Simulation summary

Formula; System; Theory; Remark; Result
Mo(NMe2)4 adsorbed on bare Cu2O(111); coverage 0.81 per nm², intact; r2SCAN+rVV10; "not checked against measurements; partly dissociated, with a bond stretched by over 18%"; binding energy to the surface (negative if bound) -3.38 eV
HfO2 with the monoclinic P21/c structure and dual cation substitution by Ba (3.12%) and Nb (6.25%); stress-free, one quasi-random Hf29Nb2BaO64 cell; r2SCAN+rVV10; not checked against measurements; "shortest cell edge in the pseudocubic setting 5.107 Å; middle pseudocubic lattice parameter 5.201 Å; length of the longest pseudocubic cell edge 5.260 Å"